## AgZn₂BO₄ (I4̄2m), (100)-oriented surface, 11.8 Å thin film
DFT (r2SCAN) results
average distance from each atom to its closest neighbor: 1.705 angstrom
extent of the slab's atomic coordinates along the surface normal: 11.17 angstrom
closest atom–atom distance: 1.429 angstrom

## Nb₂Co₃Sn, film, in (101̄0) orientation,, film thickness ~9 Å, plane indexed on the ordered lattice, Ni replacing the outermost Co atoms
DFT-PBEsol results
average distance from each atom to its closest neighbor: 2.370 angstrom
thickness between the outermost atoms: 7.397 angstrom
nearest-neighbour distance from a substitution site to the rest of the slab: 2.416 angstrom

## Fe₂Pt₃Al (Cmmm), (010)-oriented surface, 11.7 Å thin film
DFT-PBEsol results
average distance from each atom to its closest neighbor: 2.588 angstrom
extent of the slab's atomic coordinates along the surface normal: 9.877 angstrom
closest atom–atom distance: 2.540 angstrom

## ZrCo2Ni4 (I4/mmm), (101) surface, 3.7 Å film
DFT-PBEsol results
average distance from each atom to its closest neighbor: 2.355 angstrom
extent of the slab's atomic coordinates along the surface normal: 2.137 angstrom
closest atom–atom distance: 2.250 angstrom

## Mg2HfO4 (C2/m), (100) surface, 10.6 Å film
hybrid DFT (HSE06) results
average distance from each atom to its closest neighbor: 1.950 angstrom
extent of the slab's atomic coordinates along the surface normal: 8.590 angstrom
closest atom–atom distance: 1.898 angstrom

## Co2AlSi (P4/mmm), (110) surface, 3.8 Å film
DFT-PBEsol results
average distance from each atom to its closest neighbor: 2.374 angstrom
extent of the slab's atomic coordinates along the surface normal: 1.996 angstrom
closest atom–atom distance: 2.323 angstrom

## ScRhPtZn (F4̄3m), (110)-oriented surface, 8.8 Å thin film
DFT (r2SCAN) results
average distance from each atom to its closest neighbor: 2.650 angstrom
extent of the slab's atomic coordinates along the surface normal: 6.926 angstrom
closest atom–atom distance: 2.588 angstrom

## Co₂AgSn₄ (R3̄m), (101̄1)-oriented surface, 3.6 Å thin film
DFT (r2SCAN) results
average distance from each atom to its closest neighbor: 2.506 angstrom
extent of the slab's atomic coordinates along the surface normal: 1.884 angstrom
closest atom–atom distance: 2.448 angstrom

## TiTa (P4/nmm), (100)-oriented surface, 14.7 Å thin film
DFT (r2SCAN) results
average distance from each atom to its closest neighbor: 2.780 angstrom
extent of the slab's atomic coordinates along the surface normal: 12.99 angstrom
closest atom–atom distance: 2.715 angstrom

## BaPdP (P63/mmc), (11-20) surface, 10.4 Å film
DFT (r2SCAN) results
average distance from each atom to its closest neighbor: 2.657 angstrom
extent of the slab's atomic coordinates along the surface normal: 8.698 angstrom
closest atom–atom distance: 2.311 angstrom

## Zr₄BTe₄ (C2/m), (010)-oriented surface, 3.7 Å thin film
DFT-PBEsol results
average distance from each atom to its closest neighbor: 2.537 angstrom
extent of the slab's atomic coordinates along the surface normal: 3.774 angstrom
closest atom–atom distance: 2.254 angstrom

## BeCd₄Te₅ (Imm2), (100)-oriented surface, 6.7 Å thin film
hybrid DFT (HSE06) results
average distance from each atom to its closest neighbor: 2.643 angstrom
extent of the slab's atomic coordinates along the surface normal: 5.027 angstrom
closest atom–atom distance: 2.372 angstrom